r²SCAN+rVV10 predicts that the (11-20) surface of Sn3WO6 [P63] has an E_surf of 0.2 J/m².